DFT results

compound	symmetry	case	theory	remark	result
PdSbAs	Pmn2_1, #31	-	optB88-vdW	-	electronic density of states near the Fermi level (within about 0.2 eV) 0.442 states/eV per atom
Tl2MoCl6	Fm-3m	-	GGA-PBEsol	-	electronic density of states near the Fermi level (within about 0.2 eV) 0.572 states/eV per atom; electron spin polarization in an energy window around EF 100 %; largest local spin magnetic moment μ_spin 1.595 Bohr magnetons
Au2RhHf	P4/mmm, #123	-	HISS	-	electronic density of states near the Fermi level (within about 0.2 eV) 0.533 states/eV per atom; mean magnitude of the group velocity on the Fermi surface 4.104 10⁵ m/s; Hill shear modulus 53.04 GPa; isotropic Young's modulus in the Voigt–Reuss–Hill (VRH) scheme 145.9 GPa; elastic tensor component C11 268.8 GPa; elastic tensor component C12 145.9 GPa
ZrY2LaO	P4/mmm, #123	-	GGA-PBEsol	-	electronic density of states near the Fermi level (within about 0.2 eV) 0.989 states/eV per atom; Hill shear modulus 45.20 GPa; isotropic Young's modulus in the Voigt–Reuss–Hill (VRH) scheme 113.5 GPa; elastic tensor component C11 125.5 GPa; elastic tensor component C12 66.22 GPa; elastic tensor component C13 47.20 GPa
NiCu3	R-3m, #166	-	HSE12s	-	electronic density of states near the Fermi level (within about 0.2 eV) 0.292 states/eV per atom; mean magnitude of the group velocity on the Fermi surface 9.461 10⁵ m/s
ordered Nb0.5Ta0.5Mo2	P3m1, #156	-	HISS	-	electronic density of states near the Fermi level (within about 0.2 eV) 0.404 states/eV per atom
SrNiCuZn	R3m	-	GGA-PBEsol	-	electronic density of states near the Fermi level (within about 0.2 eV) 0.481 states/eV per atom; mean magnitude of the group velocity on the Fermi surface 5.024 10⁵ m/s; Hill shear modulus 28.33 GPa; isotropic Young's modulus in the Voigt–Reuss–Hill (VRH) scheme 73.87 GPa; elastic tensor component C11 145.9 GPa; elastic tensor component C12 62.41 GPa
CdAu2GeTe4	I-42m, #121	keeping the Au2CdSiTe4 lattice	r²SCAN	-	electronic density of states near the Fermi level (within about 0.2 eV) 0.061 states/eV per atom
Co3Fe2	I4/mmm, #139	-	DFT-LDA	-	electronic density of states near the Fermi level (within about 0.2 eV) 0.846 states/eV per atom; electron spin polarization in an energy window around EF -61.00 %; largest local spin magnetic moment μ_spin 2.582 Bohr magnetons
LaCu2AsP	I4mm	on the lattice of LaRu2AsP	r²SCAN	-	electronic density of states near the Fermi level (within about 0.2 eV) 0.342 states/eV per atom; Drude plasma energy ħω_p averaged over directions 4.137 eV; intraband plasma energy for polarisation parallel to the basal plane 3.333 eV; Drude plasma frequency for light polarized along c 5.396 eV; (ρλ)_avg over directions 19.32 10⁻¹⁶ Ω m²; ρλ figure of merit for basal-plane transport 27.44 10⁻¹⁶ Ω m²
NiSi	P4/nmm	on the lattice of PdSi	HSE	-	electronic density of states near the Fermi level (within about 0.2 eV) 0.257 states/eV per atom; mean magnitude of the group velocity on the Fermi surface 7.376 10⁵ m/s
D019 SnNi3	-	-	optB88-vdW	-	electronic density of states near the Fermi level (within about 0.2 eV) 0.612 states/eV per atom
Ti2Cr	Cmcm	-	DFT-LDA	-	electronic density of states near the Fermi level (within about 0.2 eV) 1.427 states/eV per atom
MnCuF6	R-3	-	r2SCAN+rVV10	not the ground state	electronic density of states near the Fermi level (within about 0.2 eV) 0.456 states/eV per atom; electron spin polarization in an energy window around EF -100 %; largest local spin magnetic moment μ_spin 2.540 Bohr magnetons
Sn2Ag	Fm-3m, #225	ε_biax = -0.8% in the (111) plane	HSE	doubtful	electronic density of states near the Fermi level (within about 0.2 eV) 0.487 states/eV per atom; mean magnitude of the group velocity on the Fermi surface 11.24 10⁵ m/s
Zn5Ag	P-62m, #189	-	PBEsol+D3(BJ)	-	electronic density of states near the Fermi level (within about 0.2 eV) 0.145 states/eV per atom
InCu2Sr2	Immm, #71	-	r²SCAN	-	electronic density of states near the Fermi level (within about 0.2 eV) 0.490 states/eV per atom; Hill shear modulus 20.57 GPa; isotropic Young's modulus in the Voigt–Reuss–Hill (VRH) scheme 53.06 GPa; VRH Poisson's ratio 0.289; longitudinal sound velocity vl (polycrystalline) 3.577 km/s; isotropic aggregate VS 1.947 km/s
CoIrV	P6_3/mmc, #194	ε_biax = -0.75% in the (0001) plane	HSE	-	electronic density of states near the Fermi level (within about 0.2 eV) 0.434 states/eV per atom; strain energy Es 2.864 meV/atom; average in-plane stress (σxx + σyy)/2 (tensile > 0) -5.102 GPa
AgAuZr2	Cmmm, #65	keeping the Zr2AuZn lattice	rev-vdW-DF2	-	electronic density of states near the Fermi level (within about 0.2 eV) 0.970 states/eV per atom; mean magnitude of the group velocity on the Fermi surface 5.142 10⁵ m/s
W2VZr	P4/mmm, #123	keeping the NbVW2 lattice	LAK	-	electronic density of states near the Fermi level (within about 0.2 eV) 1.177 states/eV per atom; mean magnitude of the group velocity on the Fermi surface 4.456 10⁵ m/s
GaCoPdSc	F-43m, #216	-	HSE	not the ground state	electronic density of states near the Fermi level (within about 0.2 eV) 0.290 states/eV per atom; electron spin polarization in an energy window around EF 25.19 %; Hill shear modulus 57.04 GPa; isotropic Young's modulus in the Voigt–Reuss–Hill (VRH) scheme 147.8 GPa; elastic tensor component C11 172.1 GPa; elastic tensor component C12 94.37 GPa
RhCoW2	Pmm2, #25	-	HSE	-	electronic density of states near the Fermi level (within about 0.2 eV) 0.615 states/eV per atom; mean magnitude of the group velocity on the Fermi surface 5.398 10⁵ m/s
Mg4AuGa	I422	-	r²SCAN	-	electronic density of states near the Fermi level (within about 0.2 eV) 0.334 states/eV per atom
tantalum disulphide	R-3m, #166	[11-20], [1-100] shear strain component = +2.25%	DFT-LDA	-	electronic density of states near the Fermi level (within about 0.2 eV) 0.527 states/eV per atom; mean magnitude of the group velocity on the Fermi surface 5.082 10⁵ m/s